DFT results

HSE06 hybrid DFT gives Cs₂LiRhF₆ (Fm-3m) a computed lowest direct bandgap of 4.368 eV.
evGW0@r2SCAN predicts that Cd₂Hg₂ZnSe₃S₂ (Cm) has a computed lowest direct bandgap of 0.863 eV.
rev-vdW-DF2 predicts that MoW₃SSe₇ (Cm) has a computed lowest direct bandgap of 1.255 eV.
DFT-LDA predicts that AlInSi₂S₆ (P312) has a computed lowest direct bandgap of 2.081 eV.
HSE06 hybrid DFT gives Pt₂Ge₂TeSe (P2₁) (-2% uniaxial strain along [010]) a computed lowest direct bandgap of 1.076 eV, a strain energy of 5.928 meV per atom and a uniaxial normal stress (compression negative) of -4.933 GPa.
HSE06+D3 gives GeH2ClI (Pna21) (at 6 GPa) a computed lowest direct bandgap of 4.293 eV.
HSE06 hybrid DFT predicts that GaAl₃N₂As₂ (Cm) (-1.5% biaxial strain in the (010) plane) has a computed lowest direct bandgap of 0.888 eV.
SOGGA predicts that SrZnGe₂O₆ (R-3) has a computed lowest direct bandgap of 3.127 eV.
DD-r2SCANH predicts that CaI₂ (Pnma) has a computed lowest direct bandgap of 5.703 eV.
HSE06 hybrid DFT predicts that zinc-blende CdSe (+0.75% uniaxial strain along [111]) has a computed lowest direct bandgap of 1.469 eV, a hole conductivity effective mass (directional harmonic mean) of 0.263 mₑ, a strain energy of -0.274 meV per atom and a uniaxial normal stress (compression negative) of 0.437 GPa. In experiments on unstrained CdSe (P63mc), the hole mass is 0.6 m_e (density-of-states). In experiments on unstrained CdSe (sphalerite, F-43m), the band gap is 1.7 eV (300 K, direct).
GGA-PBEsol gives ScAg₃As₂O₈ (C2/m) (+1.6% biaxial strain in the (100) plane) a computed lowest direct bandgap of 0.972 eV.
evGW0@r2SCAN gives PdS₂O₅ (C2/c) (+2.4% biaxial strain in the (010) plane) a computed lowest direct bandgap of 3.415 eV.